{"formula": "SnGe4Si", "sg": "Cm", "case": "neutral Ge-on-Sn antisite (next to 2 Ge and 2 Si), 36-atom cell, from the pure elements", "xc": "LDA", "defect formation energy [eV]": -0.1}
{"formula": "Mg₂GeO₄", "sg": "#70", "case": "neutral Ge vacancy, vs. pure elements, 28 atoms/cell", "xc": "GGA-PBEsol", "defect formation energy [eV]": 11.1}
{"formula": "In5Ga2As2Sb5", "sg": "R3m", "case": "neutral Sb vacancy (site 3 of 5), 42-atom cell, from the pure elements", "xc": "r2SCAN+D3(BJ)-ATM", "remark": "doubtful: it includes the strain energy of another functional's geometry", "defect formation energy [eV]": 2.4}
{"formula": "TiWN2", "sg": "P3m1", "case": "neutral N vacancy (next to 4 W), 32-atom cell, from the pure elements", "xc": "HSE", "remark": "doubtful: it includes the strain energy of another functional's geometry", "defect formation energy [eV]": 0.9}
{"formula": "ZrPtAl", "sg": "#190", "case": "neutral antisite Zr on the Pt sublattice (next to 6 Al and 3 Zr), vs. pure elements, 36 atoms/cell", "xc": "LDA", "remark": "doubtful: it includes the strain energy of another functional's geometry", "defect formation energy [eV]": 3.6}
{"formula": "MgRhCo2C", "sg": "P4/mmm", "case": "neutral C-on-Co antisite, 30-atom cell, from the pure elements", "xc": "HSE", "remark": "doubtful: it includes the strain energy of another functional's geometry", "defect formation energy [eV]": 1.9}
{"formula": "Pd₇ZnAs₂Te₂", "sg": "#139", "case": "neutral antisite Te on the As sublattice, vs. pure elements, 24 atoms/cell", "xc": "GGA-PBEsol", "defect formation energy [eV]": 0.1}
{"formula": "Pt2PdGe", "sg": "Fmmm", "case": "neutral Pt vacancy (13-fold site), 32-atom cell, from the pure elements", "xc": "HSE", "remark": "doubtful: it includes the strain energy of another functional's geometry", "defect formation energy [eV]": 1.1}
{"formula": "SnGe2Si3N8", "sg": "Pm", "case": "neutral Ge vacancy (site 2 of 2), 28-atom cell, from the pure elements", "xc": "revTPSS", "remark": "doubtful: it includes the strain energy of another functional's geometry", "defect formation energy [eV]": 8.2}
{"formula": "Fe₃Pt₂Ni₇", "sg": "#123", "case": "neutral antisite Pt on the Ni sublattice (next to 4 Fe, 4 Ni and 4 Pt), vs. pure elements, 48 atoms/cell", "xc": "BEEF-vdW", "remark": "doubtful: it includes the strain energy of another functional's geometry", "defect formation energy [eV]": 0.3}
{"formula": "CsCl-type OsSi", "case": "neutral Os vacancy, Si-rich case, periodic cell with 32 atoms", "xc": "r²SCAN", "defect formation energy [eV]": 1.1}
{"formula": "NbPdCu₄", "sg": "#216", "case": "neutral antisite Cu on the Nb sublattice, vs. pure elements, 24 atoms/cell", "xc": "PET-MAD-S 1.6 (machine-learned potential)", "defect formation energy [eV]": 1.3}